We ran r2SCAN+rVV10 on TiF4 adsorbed on Ru(0001), with a full layer of H in fcc hollows (coverage 0.99 per nm², intact) and found that its deformation energy of the surface is 0.00 eV, its deformation energy of the adsorbate is 0.01 eV, its interaction energy of the deformed adsorbate and surface is -0.34 eV, its nonlocal dispersion term of the adsorption energy is -0.24 eV, its zero-point energy change on adsorption is 0.01 eV and its highest harmonic wavenumber of the adsorbate is 795 cm-1. We ran r2SCAN+rVV10 on CH4/a-SiO2 (2.1 OSiMe3 nm⁻², 2.1 OH nm⁻²) (non-dissociative adsorption, θ = 0.69 nm⁻²) (remark: one small patch, and a learned potential made the glass; the surface is metastable, as it has a lower form) and found that its deformation energy of the surface is 0.02 eV, its deformation energy of the adsorbate is 0.00 eV, its interaction energy of the deformed adsorbate and surface is -0.21 eV, its nonlocal dispersion term of the adsorption energy is -0.13 eV, its zero-point energy change on adsorption is 0.04 eV and its highest harmonic wavenumber of the adsorbate is 3147 cm-1. We ran r2SCAN+rVV10 on AlEt3 adsorbed on fluorinated monoclinic HfO2(-111), with 18.3 F per nm² (coverage 0.76 per nm², intact) (remark: partly dissociated, with a bond stretched by over 18%; the surface is metastable, as it has a lower form; a bond of the surface opens) and found that its deformation energy of the surface is 2.07 eV, its deformation energy of the adsorbate is 2.96 eV, its interaction energy of the deformed adsorbate and surface is -6.28 eV and its nonlocal dispersion term of the adsorption energy is -0.68 eV. When Me2AlCl on Si(111) whose top Si atoms each carry one H (non-dissociative adsorption, θ = 0.87 nm⁻²) is calculated with r2SCAN+rVV10, the deformation energy of the surface is 0.03 eV, the deformation energy of the adsorbate is 0.06 eV, the interaction energy of the deformed adsorbate and surface is -0.53 eV and the nonlocal dispersion term of the adsorption energy is -0.25 eV. We ran r2SCAN+rVV10 on BF3 adsorbed on a β-Si3N4(0001) surface terminated with 6.0 OH nm⁻² and 6.0 NH nm⁻² (non-dissociative adsorption, θ = 0.67 nm⁻²) (remark: the surface is metastable, as it has a lower form; a bond of the surface opens) and found that its deformation energy of the surface is 1.47 eV, its deformation energy of the adsorbate is 1.84 eV, its interaction energy of the deformed adsorbate and surface is -4.22 eV, its nonlocal dispersion term of the adsorption energy is -0.21 eV, its zero-point energy change on adsorption is 0.02 eV and its highest harmonic wavenumber of the adsorbate is 1193 cm-1. When C2H6 on the unhydroxylated, clean rutile TiO2(110) slab (non-dissociative adsorption, θ = 0.87 nm⁻²) is calculated with r2SCAN+rVV10, the deformation energy of the surface is 0.03 eV, the deformation energy of the adsorbate is 0.05 eV, the interaction energy of the deformed adsorbate and surface is -0.54 eV and the nonlocal dispersion term of the adsorption energy is -0.24 eV. When COS adsorbed on hydroxylated α-Al2O3(0001) with 15.3 × 10¹⁴ bridging OH per cm² (non-dissociative adsorption, θ = 0.73 nm⁻²) is calculated with r2SCAN+rVV10, the deformation energy of the surface is 0.00 eV, the deformation energy of the adsorbate is 0.01 eV, the interaction energy of the deformed adsorbate and surface is -0.35 eV, the nonlocal dispersion term of the adsorption energy is -0.17 eV, the zero-point energy change on adsorption is 0.01 eV and the highest harmonic wavenumber of the adsorbate is 2113 cm-1. We ran r2SCAN+rVV10 on tricarbonyl(1,3-cyclohexadiene)ruthenium adsorbed on bare θ-TaN(0001), ending in Ta (non-dissociative adsorption, θ = 1.12 nm⁻²) (remark: the surface is metastable, as it has a lower form) and found that its deformation energy of the surface is 0.44 eV, its deformation energy of the adsorbate is 7.87 eV, its interaction energy of the deformed adsorbate and surface is -16.57 eV and its nonlocal dispersion term of the adsorption energy is -1.14 eV. We ran r2SCAN+rVV10 on HCl/In0.5Ga0.5As(110), clean surface (non-dissociative adsorption, θ = 0.69 nm⁻²) (remark: the alloy is an ordered stand-in; at best metastable, as a reacted form is lower in r2SCAN+rVV10) and found that its deformation energy of the surface is 0.07 eV, its deformation energy of the adsorbate is 0.10 eV, its interaction energy of the deformed adsorbate and surface is -0.70 eV, its nonlocal dispersion term of the adsorption energy is -0.14 eV, its zero-point energy change on adsorption is 0.02 eV and its highest harmonic wavenumber of the adsorbate is 1841 cm-1. We ran r2SCAN+rVV10 on TiF4 adsorbate on the clean (0001) surface of cobalt (non-dissociative adsorption, θ = 1.19 nm⁻²) and found that its deformation energy of the surface is 0.20 eV, its deformation energy of the adsorbate is 2.75 eV, its interaction energy of the deformed adsorbate and surface is -3.70 eV, its nonlocal dispersion term of the adsorption energy is -0.40 eV, its zero-point energy change on adsorption is 0.00 eV and its highest harmonic wavenumber of the adsorbate is 728 cm-1. We ran r2SCAN+rVV10 on hexafluorobutadiene adsorbed on a free monolayer of MoS2 (coverage 0.72 per nm², intact) and found that its deformation energy of the surface is 0.00 eV, its deformation energy of the adsorbate is 0.06 eV, its interaction energy of the deformed adsorbate and surface is -0.52 eV and its nonlocal dispersion term of the adsorption energy is -0.37 eV. We ran r2SCAN+rVV10 on OH adsorbed on bare RuAl(110) (coverage 1.00 per nm², intact) and found that its deformation energy of the surface is 0.21 eV, its deformation energy of the adsorbate is 0.01 eV, its interaction energy of the deformed adsorbate and surface is -4.02 eV, its nonlocal dispersion term of the adsorption energy is -0.13 eV, its zero-point energy change on adsorption is 0.13 eV and its highest harmonic wavenumber of the adsorbate is 3798 cm-1. We ran r2SCAN+rVV10 on GaMe3 adsorbed on Si0.5Ge0.5(100), with OH on each dimer's Si and H on its Ge, on alternate sides of the row (non-dissociative adsorption, θ = 0.82 nm⁻²) (remark: one random arrangement of the alloy) and found that its deformation energy of the surface is 0.09 eV, its deformation energy of the adsorbate is 0.12 eV, its interaction energy of the deformed adsorbate and surface is -1.23 eV and its nonlocal dispersion term of the adsorption energy is -0.32 eV. We ran r2SCAN+rVV10 on HF adsorbed on W(110), with half a layer of O in threefold hollows (2×1) (coverage 0.88 per nm², intact) and found that its deformation energy of the surface is 0.10 eV, its deformation energy of the adsorbate is 0.07 eV, its interaction energy of the deformed adsorbate and surface is -0.60 eV, its nonlocal dispersion term of the adsorption energy is -0.12 eV, its zero-point energy change on adsorption is 0.06 eV and its highest harmonic wavenumber of the adsorbate is 3035 cm-1. We ran r2SCAN+rVV10 on NO on the TiN(111) surface passivated by 1 ML of oxygen in the next nitrogen lattice sites, a third of it O-H groups and the rest bare O (non-dissociative adsorption, θ = 1.08 nm⁻²) (remark: an idealized termination; a bond of the surface opens) and found that its deformation energy of the surface is 3.72 eV, its deformation energy of the adsorbate is 2.12 eV, its interaction energy of the deformed adsorbate and surface is -7.99 eV, its nonlocal dispersion term of the adsorption energy is -0.02 eV, its zero-point energy change on adsorption is 0.05 eV and its highest harmonic wavenumber of the adsorbate is 963 cm-1. We ran r2SCAN+rVV10 on ZrCp(NMe2)3 adsorbed on bare Ni(111) (non-dissociative adsorption, θ = 1.20 nm⁻²) and found that its deformation energy of the surface is 0.89 eV, its deformation energy of the adsorbate is 1.11 eV, its interaction energy of the deformed adsorbate and surface is -4.41 eV and its nonlocal dispersion term of the adsorption energy is -1.43 eV. We ran r2SCAN+rVV10 on RuCpEt(CO)2 adsorbed on hydroxylated monoclinic ZrO2(-111), with 4.5 bridging OH per nm² (non-dissociative adsorption, θ = 0.75 nm⁻²) and found that its deformation energy of the surface is 0.11 eV, its deformation energy of the adsorbate is 0.04 eV, its interaction energy of the deformed adsorbate and surface is -1.15 eV and its nonlocal dispersion term of the adsorption energy is -0.58 eV. When O3 on pristine cubic (bixbyite) In2O3(111) (non-dissociative adsorption, θ = 0.56 nm⁻²) is calculated with r2SCAN+rVV10 (remark: the program warned about an electronic state; at best metastable, as a reacted form is lower in r2SCAN+rVV10), the deformation energy of the surface is 1.18 eV, the deformation energy of the adsorbate is 0.42 eV, the interaction energy of the deformed adsorbate and surface is -2.81 eV, the nonlocal dispersion term of the adsorption energy is -0.23 eV, the zero-point energy change on adsorption is 0.02 eV and the highest harmonic wavenumber of the adsorbate is 1109 cm-1. When HCl on InP(100) (2×2) with P dimers each bearing a single H (non-dissociative adsorption, θ = 0.72 nm⁻²) is calculated with r2SCAN+rVV10, the deformation energy of the surface is 0.02 eV, the deformation energy of the adsorbate is 0.03 eV, the interaction energy of the deformed adsorbate and surface is -0.46 eV, the nonlocal dispersion term of the adsorption energy is -0.13 eV, the zero-point energy change on adsorption is 0.03 eV and the highest harmonic wavenumber of the adsorbate is 2282 cm-1. When the B2H6 adsorption complex on OH-covered amorphous InGaZnO4, with 6.9 OH groups/nm² (non-dissociative adsorption, θ = 0.86 nm⁻²) is calculated with r2SCAN+rVV10 (remark: one small patch, and a learned potential made the glass; the surface is metastable, as it has a lower form; at best metastable, as a reacted form is lower in r2SCAN+rVV10), the deformation energy of the surface is 0.02 eV, the deformation energy of the adsorbate is 0.01 eV, the interaction energy of the deformed adsorbate and surface is -0.47 eV and the nonlocal dispersion term of the adsorption energy is -0.21 eV. When HfCl4 adsorbed on AlN(10-10), with one F on each top Al and one H on each top N (coverage 1.08 per nm², intact) is calculated with r2SCAN+rVV10, the deformation energy of the surface is 0.21 eV, the deformation energy of the adsorbate is 0.81 eV, the interaction energy of the deformed adsorbate and surface is -2.41 eV, the nonlocal dispersion term of the adsorption energy is -0.47 eV, the zero-point energy change on adsorption is 0.02 eV and the highest harmonic wavenumber of the adsorbate is 390 cm-1. When TiCl4 adsorbed on bare Rh(111) (coverage 1.01 per nm², intact) is calculated with r2SCAN+rVV10, the deformation energy of the surface is 0.23 eV, the deformation energy of the adsorbate is 3.28 eV, the interaction energy of the deformed adsorbate and surface is -6.52 eV, the nonlocal dispersion term of the adsorption energy is -0.84 eV, the zero-point energy change on adsorption is 0.00 eV and the highest harmonic wavenumber of the adsorbate is 346 cm-1. We ran r2SCAN+rVV10 on SiHCl3 adsorbed on bare NiAl(110) (coverage 1.08 per nm², intact) (remark: at best metastable, as a reacted form is lower in r2SCAN+rVV10) and found that its deformation energy of the surface is 0.00 eV, its deformation energy of the adsorbate is 0.00 eV, its interaction energy of the deformed adsorbate and surface is -0.35 eV, its nonlocal dispersion term of the adsorption energy is -0.27 eV, its zero-point energy change on adsorption is 0.01 eV and its highest harmonic wavenumber of the adsorbate is 2298 cm-1. We ran r2SCAN+rVV10 on ZnEt2 adsorbed on GaN(0001), with NH2 on three in four of the top Ga atoms and NH3 on the rest (non-dissociative adsorption, θ = 0.95 nm⁻²) (remark: the slab has an unscreened polarization field) and found that its deformation energy of the surface is 0.02 eV, its deformation energy of the adsorbate is 0.05 eV, its interaction energy of the deformed adsorbate and surface is -0.64 eV and its nonlocal dispersion term of the adsorption energy is -0.35 eV. We ran r2SCAN+rVV10 on SiF4 on Mo(110) bearing a (2×1) half layer of O at threefold sites (non-dissociative adsorption, θ = 0.89 nm⁻²) (remark: partly dissociated, with a bond stretched by over 18%; at best metastable, as a reacted form is lower in r2SCAN+rVV10) and found that its deformation energy of the surface is 0.33 eV, its deformation energy of the adsorbate is 3.42 eV, its interaction energy of the deformed adsorbate and surface is -4.19 eV, its nonlocal dispersion term of the adsorption energy is -0.32 eV, its zero-point energy change on adsorption is 0.01 eV and its highest harmonic wavenumber of the adsorbate is 1001 cm-1. When dicobalt hexacarbonyl tert-butylacetylene adsorbed on bare Ge(100), with buckled dimers (p(2×2)) (non-dissociative adsorption, θ = 0.78 nm⁻²) is calculated with r2SCAN+rVV10 (remark: partly dissociated, with a bond stretched by over 18%), the deformation energy of the surface is 0.61 eV, the deformation energy of the adsorbate is 2.76 eV, the interaction energy of the deformed adsorbate and surface is -5.04 eV and the nonlocal dispersion term of the adsorption energy is -0.83 eV. When WF6 adsorbed on hydroxylated rutile SnO2(110), with 4.7 terminal OH and 4.7 bridging OH per nm² (coverage 0.78 per nm², intact) is calculated with r2SCAN+rVV10, the deformation energy of the surface is 1.01 eV, the deformation energy of the adsorbate is 1.93 eV, the interaction energy of the deformed adsorbate and surface is -3.58 eV and the nonlocal dispersion term of the adsorption energy is -0.36 eV.